1. dried amorphous SiO2 surface exposing strained Si sites (free OH density 1.4 nm⁻²), GeH4 adsorbed, 1.45 nm² cell, gas at 10 Pa: transition-state theory on r²SCAN+rVV10 (remark: not checked against measurements; one patch of a glass that a learned potential made; the slab has a lower form) log10 of the equilibrium fractional coverage by the intact molecule, ignoring reactions (250 °C) -7.7